Calculated properties

In2O3 with an amorphous structure, O atom (bonded to 4 In; 2.79 Å from the defect) at an O vacancy with one H 2.5 Å away (charge -1; as H on metal; the missing O was bonded to 3 In; the metals nearest to the vacant site are In at 1.7 Å, In at 2.0 Å, In at 2.5 Å, In at 3.3 Å and In at 4.0 Å) by LAK on r2SCAN geometries (remark: such values missed their lab check; a learned potential made the glass; it may ionize in a larger cell; metals trap two of the electrons, and in HSE06 such forms are almost never as stable as charge +1) → ¹⁷O NMR quadrupolar coupling parameter C_Q -1.80 MHz
adsorbed HCHO on Al-terminated NiAl(100) by optB88-vdW//rev-vdW-DF2 (remark: the same calculation in rev-vdW-DF2 missed its lab check) → Ead (negative = bound) -2.82 eV, formation energy w.r.t. CH4(g) + H2O(g) + H2(g) -0.55 eV
amorphous In-Ga-Zn oxide (In:Ga:Zn = 2:3:1), In atom (bonded to 5 O; 3.14 Å from the defect) at an O vacancy holding two H (charge 0; as two H on metals; the missing O was bonded to 2 In and 1 Ga; nearest metals Ga at 1.8 Å, In at 2.1 Å, In at 2.5 Å, Ga at 3.0 Å and Zn at 3.0 Å) by HSE06 on r2SCAN geometries (remark: such values missed their lab check, which had only other elements; a learned potential made the glass) → ¹¹⁵In nuclear quadrupole coupling constant (C_Q) -236 MHz
CuAl2 (θ phase) (211) twin boundary with Zr on Cu sites, one solute atom per 0.74 nm² by r²SCAN (remark: not checked against measurements; a lower, rearranged form isn't counted; the solute relaxes over 1 Å off that site) → min E_seg vs. substitutional solute in bulk CuAl2 (E_seg < 0: segregation favored) -1.23 eV